Calculated properties

crystal, symmetry, case, method, remark, result
Ge2Ga2Se5, R3m, -, DFT (LDA), -, average DOS within approximately ±0.2 eV of the Fermi level 0.189 states/eV per atom
Ir₄Ni, R3̄m, -3% biaxial strain in the (0001) plane, DFT (LDA), -, average DOS within approximately ±0.2 eV of the Fermi level 1.154 states/eV per atom
orthorhombic SrCuO₂, -, at 2.5 GPa, mTASK, -, average DOS within approximately ±0.2 eV of the Fermi level 0.155 states/eV per atom
CuGaW₂O₆, R3, +0.8% biaxial strain in the (0001) plane, HISS, -, average DOS within approximately ±0.2 eV of the Fermi level 0.371 states/eV per atom; strain energy E_s 1.377 meV atom⁻¹; average in-plane stress (tensile positive) 2.532 GPa
PdPtSb, F4̄3m, -, DFT (LDA), -, average DOS within approximately ±0.2 eV of the Fermi level 0.615 states/eV per atom; mean magnitude of the group velocity on the Fermi surface 6.896 10⁵ m/s
2H-VTe₂, -, -, r²SCAN+rVV10+SOC, -, average DOS within approximately ±0.2 eV of the Fermi level 0.308 states/eV per atom; largest atomic spin magnetic moment 1.300 μ_B; largest magnitude of the atomic orbital moment μ_L 0.008 μ_B
Pb₃SiGe₄, Amm2, on the lattice of Sn3SiGe4, hybrid DFT (HSE06), -, average DOS within approximately ±0.2 eV of the Fermi level 0.079 states/eV per atom
PtPdGeSi, Pmn2₁, on the lattice of PtNiGeSi, optB86b-vdW, -, average DOS within approximately ±0.2 eV of the Fermi level 0.233 states/eV per atom
CoTeI, Pmmn, "+2.4% uniaxial strain along [100], other dimensions held", OFR2, -, average DOS within approximately ±0.2 eV of the Fermi level 0.400 states/eV per atom
TiNbN₂, Pmma, -, SCAN, -, average DOS within approximately ±0.2 eV of the Fermi level 0.476 states/eV per atom
CrMn₂Ga, Fm3̄m, +2.4% biaxial strain in the (001) plane, r²SCAN+SOC, "doubtful: the run may have ended in a false, metastable or unconverged electronic or spin state", average DOS within approximately ±0.2 eV of the Fermi level 0.858 states/eV per atom; largest atomic spin magnetic moment 3.818 μ_B; largest magnitude of the atomic orbital moment μ_L 0.020 μ_B
ordered Ba₀.₅Sr₀.₅, P6̄m2, -, BLYP, -, average DOS within approximately ±0.2 eV of the Fermi level 1.246 states/eV per atom; mean magnitude of the group velocity on the Fermi surface 2.204 10⁵ m/s; isotropically averaged Drude plasma energy 1.746 eV; free-carrier plasma energy in the ab plane 1.761 eV; Drude plasma energy ħω_p along the c axis 1.714 eV; ρ_0λ averaged over transport directions 39.73 10⁻¹⁶ Ω m²
V₃Nb₃Pt₂, R32, -, DFT-PBEsol, "doubtful: the average over energy may be far from the value at the Fermi level itself, and can even change the other way", average DOS within approximately ±0.2 eV of the Fermi level 1.421 states/eV per atom
Nb₃TiC₂Ge₂, P3m1, -, DFT (r2SCAN), -, average DOS within approximately ±0.2 eV of the Fermi level 0.465 states/eV per atom
Hf₂TiMnAl₃, P6mm, +2% uniaxial strain along [11-20], r²SCAN+rVV10, doubtful, average DOS within approximately ±0.2 eV of the Fermi level 0.465 states/eV per atom; electron spin polarization in an energy window around E_F 36.69 %; largest atomic spin magnetic moment 3.407 μ_B; strain energy E_s 3.615 meV atom⁻¹; uniaxial stress (tension positive) 3.362 GPa
Hf₂ZrN, Immm, on the lattice of Hf2TiN, DFT (LDA), -, average DOS within approximately ±0.2 eV of the Fermi level 0.662 states/eV per atom; mean magnitude of the group velocity on the Fermi surface 3.651 10⁵ m/s
CaIrGaAl, R3m, -, optB88-vdW, -, average DOS within approximately ±0.2 eV of the Fermi level 0.411 states/eV per atom; mean magnitude of the group velocity on the Fermi surface 5.031 10⁵ m/s
PdIn₂SnBi, P3m1, on the lattice of CuIn2SnBi, revTPSS, -, average DOS within approximately ±0.2 eV of the Fermi level 0.444 states/eV per atom
ScZn₂, P6/mmm, -, DFT-PBEsol, -, average DOS within approximately ±0.2 eV of the Fermi level 0.711 states/eV per atom; mean magnitude of the group velocity on the Fermi surface 4.670 10⁵ m/s
LiGeP₂, I4̄2d, -, WC, -, average DOS within approximately ±0.2 eV of the Fermi level 0.724 states/eV per atom
LaRhGa₆, P4/mmm, -, HSE03, -, average DOS within approximately ±0.2 eV of the Fermi level 0.294 states/eV per atom
HfVW₂, Cmmm, -, BEEF-vdW, -, average DOS within approximately ±0.2 eV of the Fermi level 1.019 states/eV per atom; mean magnitude of the group velocity on the Fermi surface 3.978 10⁵ m/s
CaAgGaAl2, I4mm, -, WC, -, average DOS within approximately ±0.2 eV of the Fermi level 0.355 states/eV per atom
Ti₄RhCu₃, P4mm, -, WC, -, average DOS within approximately ±0.2 eV of the Fermi level 0.673 states/eV per atom